DFT results

Ti3AlC2 (P63/mmc), Cl substituting for C, 1 in 16
functional: r2SCAN meta-GGA
DOS within ~0.4 eV of EF: 0.350 states/eV per atom

RuMo₂Ti₂ (I4/mmm)
functional: DFT (PBEsol)
DOS within ~0.4 eV of EF: 0.539 states/eV per atom

Ta₅Ti₂ (I4/mmm)
functional: HSE06 hybrid DFT
DOS within ~0.4 eV of EF: 1.244 states/eV per atom

Zr8ZnN4 (P-1)
functional: mTASK
DOS within ~0.4 eV of EF: 0.474 states/eV per atom

AlLa₃N (R3̄m)
functional: HSE06 hybrid DFT
DOS within ~0.4 eV of EF: 0.390 states/eV per atom

Ga₂Sr₃As₄ (C2/m), substitutional cadmium impurity at the gallium site, 1-in-6 replacement
functional: r²SCAN+SOC
DOS within ~0.4 eV of EF: 0.226 states/eV per atom

CoFeTi₆ (C2/m)
functional: vdW-DF
DOS within ~0.4 eV of EF: 1.183 states/eV per atom

Na3N (Pm-3m)
functional: r2SCAN meta-GGA
DOS within ~0.4 eV of EF: 0.647 states/eV per atom

Cu₄Ag₅ (I4/mmm), substitutional nickel impurity at the copper site (8-fold site), dopant: Ni, 6.25%
functional: DFT (PBEsol)
DOS within ~0.4 eV of EF: 0.330 states/eV per atom

Mo12Ir2PtAl (Pmm2)
functional: r2SCAN meta-GGA
DOS within ~0.4 eV of EF: 0.851 states/eV per atom

Ag₆YMg₅ (P2/m), substitutional indium impurity at the magnesium site (site 1 of 3), dopant: In, 10%
functional: DFT (PBEsol)
DOS within ~0.4 eV of EF: 0.335 states/eV per atom

VTa₂TiSi₈ (C2), neutral vacant silicon site (next to 2 Si, 2 Ti and 2 V), 36-atom simulation cell
functional: HSE06 hybrid DFT
DOS within ~0.4 eV of EF: 0.296 states/eV per atom

Ga₄ZrSc (F4̄3m), substitutional tungsten impurity at the zirconium site, 1-in-4 replacement
functional: DFT (PBEsol)
DOS within ~0.4 eV of EF: 0.374 states/eV per atom

Sn₂Ni₅Pt (I4/mmm), substitutional germanium impurity at the tin site, 1-in-8 replacement
functional: HSE06 hybrid DFT
DOS within ~0.4 eV of EF: 0.421 states/eV per atom

Cu3AsS4 (I-42m), Ag substituting for As, 1 in 4
functional: HSE06 hybrid DFT
DOS within ~0.4 eV of EF: 0.264 states/eV per atom

YCa₂SrSe₄ (P2/m)
functional: rSCAN
DOS within ~0.4 eV of EF: 0.271 states/eV per atom

Ni₅Mo (P6̄2m), substitutional vanadium impurity at the molybdenum site, 1-in-6 replacement
functional: DFT (PBEsol)
DOS within ~0.4 eV of EF: 1.138 states/eV per atom

FeV₃Ti₂ (R3̄m), neutral iron-on-vanadium antisite, 24-atom simulation cell
functional: r2SCAN meta-GGA
DOS within ~0.4 eV of EF: 0.784 states/eV per atom

VRuCoNi (Pmmm), Ag substituting for Ru, 25% Ag
functional: DFT (PBEsol)
DOS within ~0.4 eV of EF: 0.885 states/eV per atom
spin polarization near the Fermi level: -8.86 %
total spin moment per cell: 2.143 μ_B
maximum atom-resolved spin moment: 0.571 μ_B

V3P (I-4), neutral H interstitial, 32-atom cell
functional: DFT (PBEsol)
DOS within ~0.4 eV of EF: 0.838 states/eV per atom

ZrPt₃TeSe₇ (P3m1), substitutional bromine impurity at the selenium site (site 7 of 7), 1-in-21 replacement
functional: mBEEF
DOS within ~0.4 eV of EF: 0.278 states/eV per atom

Ta2Mo3C2N3 (P3m1), Nb substituting for Mo (site 1 of 3), 1 in 12
functional: HISS
DOS within ~0.4 eV of EF: 0.118 states/eV per atom

AgCoRuNb (Pmmm), substitutional gold impurity at the cobalt site, 1-in-8 replacement
functional: r2SCAN meta-GGA
DOS within ~0.4 eV of EF: 0.565 states/eV per atom
spin polarization near the Fermi level: -15.04 %
total spin moment per cell: 6.699 μ_B
maximum atom-resolved spin moment: 1.644 μ_B

Al₂Ga₄N₅As (P3m1), substitutional carbon impurity at the nitrogen site (site 5 of 5), 1-in-15 replacement
functional: r2SCAN meta-GGA
DOS within ~0.4 eV of EF: 0.040 states/eV per atom